Within rev-vdW-DF2, atomic Mo adlayer on Si-terminated tetragonal MoSi2(112) (1.24 nm² cell) (remark: not checked against measurements; at best metastable in rev-vdW-DF2; lies above a mixture of thinner and denser layers in rev-vdW-DF2; may be far too high, as forms that rebuild the surface were set aside) is found to have an average formation energy per adsorbate at a coverage of 11.3 nm⁻², relative to bulk Mo of 0.66 eV.